Calculated properties

Compound, Symmetry, System, Theory, Hole mass (harmonic mean over directions) [m_e]
ScInBi2O6, R3, -, LDA, 2.918
scandium bismuth aluminum oxide ScBiAl2O6, R3, -0.8% uniaxial strain along [0001], mBJ, 1.775